DFT results

## Pb3Cd3SSe5 [P3m1]
PBEsol results
volume: 32.1 Å³ per atom

## Mn2Ni4PtPd [Pmmm], +1.5% (001) biaxial strain
MACE-MPA-0 (machine-learned potential) results
volume: 13.0 Å³ per atom